Simulation summary

With r2SCAN+rVV10, we obtain for the reaction SiHCl* → Si* + HCl(g) (elimination from an adsorbed fragment; the group's Cl leaves with one of its own H atoms) bridging the two atoms of one dimer (Ge and Ge) on otherwise hydrogen-covered silicon (001)-(2×1) surface with a germanium top layer (surface cell area 2.36 nm²) a ZPE correction to the barrier of -0.12 eV and a ΔE_ZPE of the reaction, with the products at infinite separation of -0.08 eV. Calculations on the complex formed by an O vacancy and a N antisite on the O site in sinoite (disilicon dinitride oxide) (charge 0, spin 1/2, about Cs symmetry, nucleus: O with 2 Si at 1.63 Å, 5.17 Å from the atom with the most spin, mean of 2 alike) with r2SCAN on HSE06 geometries yield an eQV_zz/h at the ¹⁷O nucleus of -5.23 MHz and a site spin magnetisation (Voronoi-cell integration) of 0.003 electrons. Calculations on the reaction MoO2Cl2 → MoO2Cl* + Cl* at a full inhibitor layer of N,N-dimethylaniline (bound by PhNMe2 → C8H10N* + ½ H2; 2.0 per nm²), less one molecule per cell, on bare Mo(110) surface (1.54 nm² surface unit cell, gas-phase pressure of 10 Pa) with transition-state theory on rev-vdW-DF2//r2SCAN+rVV10 (remark: not checked against measurements; a lower path may exist; from a constrained structure, not a true saddle; its electronic state is in doubt; the top may be a constrained point on the way into the layer; with estimated vibrations) yield a log10 of the net rate per site in s⁻¹ at 250 °C, ignoring competing reactions of -20.3, a log10 of the net rate per site in s⁻¹ at 400 °C, ignoring competing reactions of -12.7 and a log10 of the net rate per site in s⁻¹ at 550 °C, ignoring competing reactions of -7.9. With r²SCAN, we obtain for the Mn-H pair (Mn on Cu's site and interstitial H) in Cu [Fm-3m] (108-site supercell) a d(Mn–H) in the lowest-energy structure found of 1.93 Å.